First-principles data

the gas-phase reaction Si(CH3)3(NHSi(CH3)3) + SiCl(OSiH3)3 → SiCl(CH3)3 + Si(CH3)3(NHSi(OSiH3)3) (second reactant: a molecular model of a chloride; surface modeled: silica) was studied in transition-state theory with Eckart tunneling on ωB97M-V//ωB97X-D3(BJ) (remark: not checked against measurements; part of the path wasn't followed, so the barrier may be higher), where its log10 of the per-collision reaction probability at 100 °C in the high-pressure limit equals -20.0, its log10 of the per-collision reaction probability at 200 °C in the high-pressure limit equals -17.7, its log10 of the per-collision reaction probability at 300 °C in the high-pressure limit equals -16.2 and its log10 of the per-collision reaction probability at 400 °C in the high-pressure limit equals -15.1.
The band of the Si-O stretch of OH bonded to Si (mixed with the motion of the slab's own bonds; bend of OH bonded to Hf and Si; 5 modes per cell) at the reacting site after the step O-H* + Hf(OMe)4 → O-Hf(OMe)3* + MeOH on alpha-cristobalite SiO2 (101) surface carrying 4.9 × 10¹⁴ single silanols/cm² (cell area 1.6 nm²) was studied in PBEsol (remark: such values missed their lab check in r2SCAN+rVV10; the product may have lower forms), where its harmonic freq. (intensity-weighted avg.) equals 954 cm-1.
Within RPBE, an isolated Hf adatom at the A step of stepped Rh(111) (square microfacet) is found to have an adsorption energy difference between the foot of the step and the terrace (step minus terrace, negative if the step is favored) of -1.005 eV.
Within HSE06 ΔSCF on r2SCAN geometries, Si on B's site next to a vacancy of B in h-BN in P63/mmc (at the measured lattice, charge -2, atom: B with 4 N at 1.54 to 1.63 Å, 2.9 Å from the defect) (remark: such values missed their lab check, which had only other elements) is found to have a B 1s binding energy shift with respect to the pristine bulk of -1.65 eV.
the aqueous cleavage of the Si-O bond of SiH(CH3)2-OSiH3 (a cluster model of a silylated oxide or low-k film) by water (3 further explicit waters, in pure water, direct path with no adduct) was studied in ωB97M-V/C-PCM//B3LYP-D4 (remark: this method missed its lab check), where its Gibbs free energy of the reactant complex relative to the separated reactants at 25 °C equals 33.2 kJ/mol, its Gibbs free energy of the transition state (Si–O formation, Si–O cleavage and 4 H transfers) relative to the separated reactants at 25 °C equals 128.1 kJ/mol and its G(product complex) − G(separated reactants) at 25 °C equals 31.7 kJ/mol.
Ge on Y's site next to interstitial H in cubic Y2O3 in Ia-3 (charge -1, spin 1/2, on the Y site with 6 O at a mean 2.28 Å, about C1 symmetry, nucleus: O with 1 H at 0.99 Å and 3 Y at 2.28 to 2.38 Å, 3.23 Å from the atom with the most spin) was studied in DD-PBE0 on HSE06 geometries (remark: this charge is never the stable one), where its ¹⁷O isotropic hyperfine coupling constant equals -36.2 MHz, its anisotropic ¹⁷O hyperfine coupling constant b (A∥ = a + 2b) equals -6.43 MHz, its eQV_zz/h at the ¹⁷O nucleus equals -6.98 MHz and its site spin magnetisation (Voronoi-cell integration) equals 0.038 electrons.
An O atom (bonded to 4 In; 3.17 Å from the defect) at an O vacancy with one H 2.6 Å away (charge -1; as H on metal; the missing O was bonded to 3 In; the metals nearest to the vacant site are In at 1.6 Å, In at 2.2 Å, In at 2.5 Å, In at 2.8 Å and Ga at 3.0 Å) in amorphous In-Ga oxide (In:Ga = 3:1) was studied in LAK on r2SCAN geometries (remark: such values missed their lab check; a learned potential made the glass; it may ionize in a larger cell; metals trap two of the electrons, and in HSE06 such forms are almost never as stable as charge +1), where its C_Q(¹⁷O) equals 3.41 MHz.
Within binary-encounter-Bethe (BEB) theory on G0W0 levels//ωB97X-D3(BJ), gaseous ZrCl4(PH3) (name: tetrachloro(phosphine)zirconium) (remark: not checked against measurements) is found to have a maximum total EI cross section of 22.9 Å² and an energy of the electron-impact ionisation cross-section maximum of 67 eV.
Within HSE06 ΔSCF on r2SCAN+rVV10 geometries, a Cl atom (bonded to Si of the surface; Cl-surface Si 2.11 Å) of reacted Cl2 (split into 2 × Cl (on Si)) on Si0.5Ge0.5(100)-(2×1), with one Cl on each dimer atom (coverage 0.82 per nm²) (remark: one random arrangement of the alloy; other products may be lower) is found to have a BE(Cl 2p3/2) relative to E_vac of the surface prior to adsorption (single-line experimental calibration) of 204.73 eV.
Within HSE06 (partly with r2SCAN force constants) + T-matrix, an interstitial aluminum atom in cubic BP (q = +2, spin S = 1/2) (remark: not checked against measurements; leaves out scattering by the defect's spin or reorientation; from a small supercell, whose images affect the defect strongly; the force constants are rough) is found to have a lowest-lying phonon scattering resonance frequency, phase-shift derived, sharp or broad of 9.3 THz.
Within rev-vdW-DF2, the band of the antisymmetric N-H stretch of weakly hydrogen-bonded NH2 bonded to Si (2 modes per cell) at the reacting site after the step N-H* + HfBr4 → N-HfBr3* + HBr on β-Si3N4(0001) with 6.0 NH2 and 6.0 NH per nm² (1.5 nm² cell) (remark: such values missed their lab check in r2SCAN+rVV10; the product may have lower forms) is found to have a harmonic freq. (intensity-weighted avg.) of 3466 cm-1.
The vacancy-beryllium pair (V_As–Be_Ga) in GaAs (charge -1, spin 1/2, about Cs symmetry, nucleus: As with 4 Ga at 2.45 to 2.49 Å, 2.49 Å from the atom with the most spin) was studied in DD-PBE0 on HSE06 geometries (remark: this charge is never the stable one), where its quadrupole coupling constant e²qQ/h of ⁷⁵As equals 24.0 MHz and its site spin magnetisation (Voronoi-cell integration) equals 0.056 electrons.